Simulation summary

YSc2Mg12Si in P21/m was studied in DFT (r2SCAN), where its mean atomic volume equals 23.2 Å3/atom.
TaCeBaKO6 in F-43m was studied in DFT (r2SCAN), where its mean atomic volume equals 15.2 Å3/atom.
Within DFT (r2SCAN), La3Au8Ga3 intermetallic in C2/m is found to have a mean atomic volume of 21.1 Å3/atom.
Within DFT (r2SCAN), TlInF4 in C2/c is found to have a mean atomic volume of 16.8 Å3/atom.
the cesium copper magnesium iodide Cs2Cu2MgI6 in P21/m was studied in r2SCAN+rVV10, where its mean atomic volume equals 36.9 Å3/atom.
Within r2SCAN+rVV10, the silver indium fluoride Ag3InF6 in R3 is found to have a mean atomic volume of 14.3 Å3/atom.
Within r2SCAN+rVV10, In9Se8 in P-6m2 is found to have a mean atomic volume of 32.1 Å3/atom.
Within r2SCAN+rVV10, Ga7RhO11F2 in C2/m is found to have a mean atomic volume of 10.6 Å3/atom.